Simulation summary

DFT (r2SCAN) gives Ag<sub>2</sub>AsO<sub>4</sub>Tl (space group I-42m, #121) an average volume per atom of 16 Å^3/atom.
r2SCAN+rVV10 gives PtSe<sub>7</sub>Ta<sub>2</sub> (space group C2/m, #12) an average volume per atom of 22 Å^3/atom.